Calculated properties

MS1 predicts that Sc3Co4Cu (R-3m, rhombohedral) has a density of states within about 0.2 eV of the Fermi level of 0.661 states/eV per atom.
MS-PBEl predicts that LuNi4Ga2Al (R-3m) has a density of states within about 0.2 eV of the Fermi level of 0.480 states/eV per atom.
DFT-PBEsol gives Sc2InN (R-3m) (+2% uniaxial strain along [0001]) a density of states within about 0.2 eV of the Fermi level of 0.525 states/eV per atom, a mean Fermi velocity of 4.433 10⁵ m/s, an energy relative to the unstrained cell of 3.832 meV/atom and a uniaxial stress, positive in tension of 3.727 GPa.
LDA (VWN) gives hexagonal ZrO (P-62m, hexagonal) a density of states within about 0.2 eV of the Fermi level of 0.058 states/eV per atom.
DFT-r2SCAN predicts that TaV2CrN4 (R3m, rhombohedral) has a density of states within about 0.2 eV of the Fermi level of 0.587 states/eV per atom, a spin polarisation near the Fermi level of 51.37 % and a largest spin moment on one atom of 2.805 μB.
AM05 gives Pt5NiZn4 (P4/mmm, tetragonal) a density of states within about 0.2 eV of the Fermi level of 0.588 states/eV per atom and a largest spin moment on one atom of 0.604 μB.
WC predicts that Mg2Sc2Pt3 (R-3m, rhombohedral) has a density of states within about 0.2 eV of the Fermi level of 0.543 states/eV per atom.
HSEsol predicts that Cu2ZnSi2 (C2/m, monoclinic) (+1% biaxial strain in the (001) plane) has a density of states within about 0.2 eV of the Fermi level of 0.233 states/eV per atom and a mean in-plane stress, positive in tension of 1.787 GPa.
DFT-r2SCAN gives MgZn2 (C2/c, monoclinic) (+0.5% biaxial strain in the (001) plane) a density of states within about 0.2 eV of the Fermi level of 0.246 states/eV per atom.
DFT-r2SCAN gives MnFeRhGe (F-43m, cubic) a density of states within about 0.2 eV of the Fermi level of 0.654 states/eV per atom, a mean Fermi velocity of 2.100 10⁵ m/s, a spin polarisation near the Fermi level of 63.34 %, a shear modulus (Hill average) of 75.36 GPa, a Young's modulus (Hill average) of 191.1 GPa and an elastic constant C11 of 189.8 GPa.
SOGGA gives Ti3Zr3VBi2 (P-62m, hexagonal) a density of states within about 0.2 eV of the Fermi level of 0.959 states/eV per atom.
optB88-vdW gives ScHfAu4Si2 (Amm2) a density of states within about 0.2 eV of the Fermi level of 0.308 states/eV per atom.
HISS predicts that Co2InAg3Cu4 (Amm2, orthorhombic) has a density of states within about 0.2 eV of the Fermi level of 0.262 states/eV per atom, a spin polarisation near the Fermi level of -1.94 % and a largest spin moment on one atom of 1.912 μB.
LAK gives B2 RhAl (Pm-3m, cubic) (-0.75% biaxial strain in the (001) plane) a density of states within about 0.2 eV of the Fermi level of 0.266 states/eV per atom, a mean Fermi velocity of 5.651 10⁵ m/s, an energy relative to the unstrained cell of 1.866 meV/atom and a mean in-plane stress, positive in tension of -2.792 GPa.
PBEsol+SOC gives UCoAl (P-62m, hexagonal) (+2.25% biaxial strain in the (0001) plane) a density of states within about 0.2 eV of the Fermi level of 1.531 states/eV per atom, a largest spin moment on one atom of 1.033 μB and a largest orbital moment on one atom, in size of 1.112 μB.
LAK predicts that TaC (P6_3/mmc, hexagonal) (started as NiAs type) has a density of states within about 0.2 eV of the Fermi level of 0.343 states/eV per atom, a mean Fermi velocity of 5.419 10⁵ m/s and an energy relative to the rocksalt structure of 333.2 meV/atom.